According to PBEsol on HSE06 geometries, interstitial Nb (Nbᵢ) in diamond cubic silicon (Fd-3m) (charge state 0, total spin 1/2, approximate point group C3v) (remark: sensitive to the k-mesh) has a net spin on all the Nb atoms of 0.21 electrons and a net spin on all the Si atoms of 0.79 electrons.